DFT results

We ran r2SCAN+rVV10 on a rearranged configuration of the OH-covered amorphous InGaZnO4 surface after exchange of 0.9 OH groups per nm² for Cl (1.16 nm² cell) (remark: one patch of a glass that a learned potential made) and found that its vacuum level shift relative to the unmodified surface, referenced to the electrostatic potential deep in the slab is 0.51 eV.
When a N dopant on an O site (N_O) in α-quartz germania in P3121 (charge +1, spin 1, about C1 symmetry, nucleus: O with 2 Ge at 1.74 to 1.75 Å, 3.16 Å from the atom with the most spin) is calculated with hybrid DFT (HSE06) (remark: a lower, rearranged state exists), the ¹⁷O isotropic hyperfine coupling constant is -2.52 MHz, the ¹⁷O anisotropic hfi parameter (A∥ − a)/2 is -1.07 MHz, the ¹⁷O quadrupolar coupling constant CQ is -7.31 MHz, the electric field gradient asymmetry parameter is 0.68, the Voronoi spin population of the atom is 0.010 electrons and the s-projected spin magnetization within the atom's PAW sphere is 0.001 electrons.
We ran ωB97M-V//ωB97X-D3(BJ) on gaseous ZrCl2(OH)⁻ (singlet, anion of: dichloro(hydroxo)zirconium) and found that its ΔE(singlet → triplet) excluding zero-point energy is 0.28 eV.
We ran B2GP-PLYP-D3(BJ)//ωB97X-D3(BJ) on gaseous OsO⁺ (sextet, cation of: osmium monoxide) (remark: the doublet is spin-contaminated, so the true gap may differ much; a ground state's spin is unsure) and found that its Eel(doublet) − Eel(sextet) is 0.32 eV.
When Gd,Ti-codoped polar orthorhombic (Pca2_1) HfO2 with Gd on 12.5% and Ti on 6.25% of the cation sites and compensating vacancies on 3.12% of the O sites (stress-free, one quasi-random Hf26Gd4Ti2O62 cell) is calculated with DFT-PBEsol (remark: the polar phase is strongly distorted), the orientationally averaged static dielectric constant, clamped cell is 24.6, the static dielectric constant along the long a axis at fixed strain is 21.3, the ε22^S (static) is 26.0 and the static dielectric constant parallel to the polarization axis c at constant strain is 26.5.
When the band of the bend of OH bonded to two Al and Mo (mixed with the bend of OH bonded to two Al; the highest in wavenumber of 4 such; one mode per cell) at the reacting site after the step O-H* + MoOCl4 → O-MoOCl3* + HCl on hydroxylated α-Al2O3(0001), with 15.3 bridging OH per nm² (1.4 nm² cell) is calculated with r2SCAN+rVV10 (remark: not checked against measurements; the product may have lower forms), the per-cell infrared absorption intensity for light polarized normal to the surface is 16 km/mol.
When the first-order saddle point along the gas-phase oxidative-addition pathway from Co(CO)2(NO) + CH4 to CoH(CH3)(CO)2(NO) (singlet path) is calculated with ωB97X-D3(BJ) (remark: spin-contaminated), the imag. freq. (abs. value) is 99 1/cm, the sum of Hirshfeld atomic charges Σq over the fragment from reactant 1 is 0.12 e and the magnitude of the net spin population on the first reactant's atoms is 0.01.
We ran DFT (r2SCAN) on Sr on Hf's site in monoclinic HfO2 in P21/c (net spin 1 μB at charge +1 and 0 μB at charge 0, in a metastable form at charge 0) (remark: such energies were too low in their lab check) and found that its vertical emission energy for radiative electron capture at charge state +1 is 3.27 eV.